First-principles data

* OH on a single free h-BN sheet, 0.74 intact molecules per nm²: RPBE-D3//r2SCAN+rVV10 (remark: not checked against measurements) adsorption energy E_ads (negative = exothermic) -0.56 eV
* atomic O adsorbed on Ge(111), with one Cl on each top Ge atom, 0.80 adsorbates per nm²: RPBE-D3//r2SCAN+rVV10 (remark: not checked against measurements; a bond of the surface opens) adsorption energy E_ads (negative = exothermic) -3.92 eV, Ead referenced to 0.5 O2 -1.03 eV
* SiH4 on aminated m-HfO2(001) (3.8 bridging NH2 and 3.8 bridging OH per nm²), 0.95 intact molecules per nm²: RPBE-D3//r2SCAN+rVV10 (remark: not checked against measurements; the surface is metastable, as it has a lower form) adsorption energy E_ads (negative = exothermic) -0.33 eV
* SiMe4 adsorbed on hydroxylated monoclinic ZrO2(-111), with 4.5 bridging OH per nm², 0.75 intact molecules per nm²: r2SCAN+rVV10 (remark: not checked against measurements) adsorption energy E_ads (negative = exothermic) -0.60 eV
* atomic Cl adsorbed on Si-terminated MnP-type RhSi(011) (axes b < a < c): r2SCAN+rVV10//rev-vdW-DF2 (remark: the same calculation in rev-vdW-DF2 missed its lab check) E_ads (negative if bound) -3.73 eV, ΔE_form (ref. HCl(g) and H2(g)) -1.46 eV
* MoOF4 adsorbed on O-precovered Mo(110) with 8.0 O atoms per nm², surface cell area 1.12 nm²: optB88-vdW//rev-vdW-DF2 (remark: the same calculation in rev-vdW-DF2 missed its lab check on clean surfaces; the layer rearranges into a higher form than its reference, and a lower one may exist) E_ads (negative if bound) -2.29 eV
* Si2H6 adsorbed on Si-terminated C54-TiSi2(111) precovered with 3.7 N(CH3)2 per nm², 1.36 nm² cell: optB88-vdW//rev-vdW-DF2 (remark: the same calculation in rev-vdW-DF2 missed its lab check on clean surfaces; an adsorbed state may be short-lived; it may split as it lands) E_ads (negative if bound) -0.45 eV
* SiMe3(NMe2) adsorbed on Si(110), with one H on each top Si atom, 0.80 intact molecules per nm²: HSE06-D3//r2SCAN+rVV10 (remark: not checked against measurements) adsorption energy E_ads (negative = exothermic) -0.53 eV